DFT results

2H-AlN, vacancy–Hf complex (V_N–Hf_Al), charge +1, spin 1/2, about Cs symmetry, nucleus: Al with 3 N at 1.86 to 1.89 Å, 2.98 Å from the atom with the most spin by hybrid DFT (HSE06) (remark: the isotropic part lacks core polarization) -> principal ²⁷Al hyperfine coupling of smallest magnitude -26.2 MHz, ²⁷Al principal hyperfine constant Aii (middle in magnitude) -28.2 MHz, largest-magnitude principal value of the ²⁷Al hyperfine tensor -33.8 MHz
α-Al₂O₃, Mg–Mg complex (Mg_Al–Mg_Al), charge -1, spin 1/2, about C1 symmetry, nucleus: Al with 6 O at 1.83 to 1.95 Å, 1.95 Å from the atom with the most spin by hybrid DFT (HSE06) (remark: the isotropic part lacks core polarization) -> principal ²⁷Al hyperfine coupling of smallest magnitude -12.0 MHz, ²⁷Al principal hyperfine constant Aii (middle in magnitude) -14.8 MHz, largest-magnitude principal value of the ²⁷Al hyperfine tensor -15.0 MHz